Simulation summary

Compound  Theory  Remark  Formation energy (against Ti(s), CH4(g), HF(g) and H2(g)) [eV]
Ti(C2H4)F3/γ-TiAl(110) (Al-terminated)  r2SCAN+rVV10//rev-vdW-DF2  the same calculation in rev-vdW-DF2 missed its lab check; the slab's lower magnetic state isn't used  -4.87